* delafossite copper scandium oxide [R-3m]: DFT-r2SCAN minimum optical phonon frequency ω_min at the Γ point (imaginary modes negative) 139.7 cm-1
* NbMoS4 [Cm]: GFN1-xTB (tight binding) (remark: doubtful: it relaxed to a cell whose proportions differ from the given one's by over 8%) minimum optical phonon frequency ω_min at the Γ point (imaginary modes negative) 112.6 cm-1
* WSSe, sheet, +1.6% biaxial strain in its plane: DFT-PBEsol (remark: doubtful) E_vac − E_CBM 3.75 eV
* NbSnS2Se2 [Cm], +3.6% shear strain between [010] and [100]: r2SCAN+D3(BJ) density of states within about 0.2 eV of the Fermi energy 0.378 states/eV per atom, strain energy 2.094 meV/atom, tangential stress 0.684 GPa
* HfTiSe4 [Pc]: PET-MAD-S 1.6 (machine-learned potential) E_form -1.21 eV per atom
* HfSiC2 [P63mc], -0.8% biaxial strain in the (0001) plane: DFT-HSE06 theoretical smallest direct gap 1.594 eV
* AlBAs2 [R3m]: PET-OMat-S (machine-learned potential) cell volume per atom 18.7 Å3/atom
* Al2AsN [P4/mmm]: DFT-r2SCAN cell volume per atom 13.5 Å3/atom